First-principles data

## the product complex of the gas-phase reaction MoH2Cp2 + Si(OH)3(Si(OH)3) → MoH(Si(OH)3)Cp2 + SiH(OH)3, singlet; second reactant: a molecular model of an oxygen vacancy, which is an Si-Si bond; surface modeled: silica
ωB97X-D3(BJ) results
Mo-H distance (bond that the reaction breaks): 3.98 Å
Mo-H Mayer bond order (bond that the reaction breaks): 0.00
Si-Si distance (bond that the reaction breaks): 4.20 Å
Si-Si Mayer bond order (bond that the reaction breaks): 0.00
Mo-Si distance (bond that the reaction forms): 2.46 Å
Mo-Si Mayer bond order (bond that the reaction forms): 0.92

## the gas-phase ligand exchange Mo((CH3)3CN)2(N(CH3)2)2 + AlH(CH3)2 → MoH((CH3)3CN)2(N(CH3)2) + Al(N(CH3)2)(CH3)2
ωB97X-D3(BJ) results
Mo-H distance (new bond in the first product): 1.72 Å
Mo-H Mayer bond order (new bond in the first product): 0.90
Hirshfeld charge on the Mo in the first product: 0.65 e
Al-N distance (new bond in the second product): 1.78 Å
Al-N Mayer bond order (new bond in the second product): 1.14
Hirshfeld charge on the Al in the second product: 0.57 e